[DFT (r2SCAN)] amorphous In-Ga-Zn oxide (In:Ga:Zn = 2:3:1), Zn atom (bonded to 4 O; 2.03 Å from the defect) at an O vacancy (charge 0; the missing O was bonded to 1 In, 1 Ga and 1 Zn; nearest metals Ga at 1.4 Å, Zn at 2.0 Å, In at 2.0 Å, In at 3.3 Å and Zn at 3.4 Å) (remark: such values missed their lab check; a learned potential made the glass; the sign means little, as η is near 1): ⁶⁷Zn quadrupolar coupling constant C_Q = -17.7 MHz, EFG asymmetry parameter η = 0.90